Computed values

compound & space group & method & remark & mixing enthalpy with respect to Cmcm WO$_3$ and Cmcm MoO$_3$ [meV/atom] \\
\hline
orthorhombic MoWO$_6$ & Amm2 & r2SCAN & doubtful: the cell and its end members may not have kept one structure & 2.445 \\